When MgHfAs2 (magnesium hafnium arsenide) in P3m1 is calculated with r2SCAN, the net magnetization is 0.00 μB/atom.